Within r²SCAN, monoclinic LiCu2O3 (space group C2/m) is found to have a largest atom-resolved magnetic moment of 0.62 Bohr magnetons, a magnetization of 0.11 T and a modulus of the electron spin polarization P(EF) of 49 %.